DFT results

Within DFT-PBEsol, MgZn [Pmma, no. 51] (remark: doubtful: the cell and its end members may not have kept one structure) is found to have an energy of mixing from Zn and Mg in the P63/mmc structure of -71.84 meV/atom.